DFT results

amorphous In-Ga-Zn oxide (In:Ga:Zn = 1:2:1), O atom (bonded to 2 In and 1 Ga; 3.17 Å from the defect) at interstitial H (charge -1; as a hydroxyl; nearest metals Ga at 2.4 Å, In at 2.5 Å, Ga at 3.0 Å, In at 3.3 Å and Ga at 3.3 Å)
functional: LAK on r²SCAN geometries
remark: such values missed their lab check; a learned potential made the glass; metals trap two of the electrons, and in HSE06 such forms are almost never as stable as charge +1; includes a lasting rearrangement of the glass
oxygen-17 quadrupolar coupling C_Q: 4.63 MHz

a-InZnO (In:Zn = 1:2), O atom (bonded to 3 In and 1 Zn; 3.33 Å from the defect) at an O vacancy (charge +2; the missing O was bonded to 4 In; nearest metals In at 2.4 Å, In at 2.4 Å, In at 2.5 Å, In at 2.7 Å and Zn at 3.0 Å)
functional: HSE06 on r²SCAN geometries
remark: such values missed their lab check; a learned potential made the glass; the structure isn't a minimum in HSE06
oxygen-17 quadrupolar coupling C_Q: 2.31 MHz

amorphous InGaZnO4 of low density (4.75 g/cm³), O atom (neighbours Ga at 1.82 Å (which has 4 O), Zn at 1.98 Å (4 O), In at 2.04 Å (5 O); 2.95 Å from the defect) at interstitial H (charge -1; as H on metal; nearest metals In at 1.8 Å, Ga at 2.8 Å, In at 3.1 Å, In at 3.1 Å and Zn at 3.2 Å)
functional: HSE06 on r²SCAN geometries
remark: such values missed their lab check; a learned potential made the glass; usually not the lowest form at this charge
oxygen-17 quadrupolar coupling C_Q: 4.08 MHz
η (EFG): 0.88

a-InGaO (In:Ga = 3:1), O atom (bonded to 4 In at 2.29 to 2.33 Å), quenched sample no. 4, free of defects
functional: HSE06 on r²SCAN geometries
remark: such values missed their lab check; a learned potential made the glass; the sign means little, as η is near 1
oxygen-17 quadrupolar coupling C_Q: 2.69 MHz